First-principles data

HSE06 with spin–orbit coupling predicts that InSbSe4 (P2/m) has a Seebeck coefficient along the maximum-conductivity direction at zero doping and T = 300 K of 195 μV K⁻¹, a Seebeck coefficient along the maximum-conductivity direction at zero doping and T = 600 K of 126 μV K⁻¹, a Seebeck coefficient along the maximum-conductivity direction at zero doping and T = 900 K of -155 μV K⁻¹, an undoped Seebeck coefficient along the second-best conducting direction at 300 K of -263 μV K⁻¹, an undoped Seebeck coefficient along the second-best conducting direction at 600 K of -190 μV K⁻¹ and an undoped Seebeck coefficient along the second-best conducting direction at 900 K of 72 μV K⁻¹. HSE06 with spin–orbit coupling predicts that InMgYS4 (#74) has an intrinsic Seebeck coefficient at 900 K of -652 μV K⁻¹. r²SCAN with spin–orbit coupling gives In2Ba3O6 (#139) an intrinsic S_aa(900 K) of -352 μV K⁻¹ and a thermopower S (undoped, c direction, 900 K) of -793 μV K⁻¹. r²SCAN with spin–orbit coupling predicts that Zn2OSe (#122) (remark: The undoped crystal's own electrons and holes change the coefficient by 10 μV/K or more up to 10¹⁸ per cm³ at 900 K, and the second set's often at heavier doping and lower temperature too. Those values hang on the gap, and on giving electrons and holes the same relaxation time. r2SCAN usually makes a gap too narrow. HSE06 gives these bands a gap of 1.80 eV) has an intrinsic Seebeck coefficient at 900 K of -524 μV K⁻¹. r²SCAN with spin–orbit coupling predicts that SrYCuSe2S (Cmcm) has an intrinsic Seebeck coefficient at 900 K of -336 μV K⁻¹. r²SCAN with spin–orbit coupling gives Ge3As2Te6 (#160) (remark: The undoped crystal's own electrons and holes change the coefficient by 10 μV/K or more up to 10²⁰ per cm³ at 300 K, up to 10²⁰ at 600 K and up to 10²⁰ at 900 K, and the second set's often at heavier doping and lower temperature too. Those values hang on the overlap, and on giving electrons and holes the same relaxation time. r2SCAN can close a real gap. HSE06 gives these bands no gap) an intrinsic S_aa(300 K) of 48 μV K⁻¹, an intrinsic S_aa(600 K) of 34 μV K⁻¹ and an intrinsic S_aa(900 K) of 20 μV K⁻¹. HSE06 with spin–orbit coupling gives RhScSi2 (#62) an intrinsic S_aa(300 K) of -9 μV K⁻¹, an intrinsic S_aa(600 K) of -11 μV K⁻¹, an intrinsic S_aa(900 K) of -8 μV K⁻¹, an undoped b-axis Seebeck coefficient at 300 K of 4 μV K⁻¹, an undoped b-axis Seebeck coefficient at 600 K of 9 μV K⁻¹ and an undoped b-axis Seebeck coefficient at 900 K of 12 μV K⁻¹. r²SCAN with spin–orbit coupling predicts that In3AgSe5 (#1) (remark: The undoped crystal's own electrons and holes change the coefficient by 10 μV/K or more up to 10¹⁸ per cm³ at 900 K, and the second set's often at heavier doping and lower temperature too. Those values hang on the gap, and on giving electrons and holes the same relaxation time. r2SCAN usually makes a gap too narrow. HSE06 gives these bands a gap of 1.28 eV) has an intrinsic Seebeck coefficient at 600 K of -541 μV K⁻¹ and an intrinsic Seebeck coefficient at 900 K of -377 μV K⁻¹.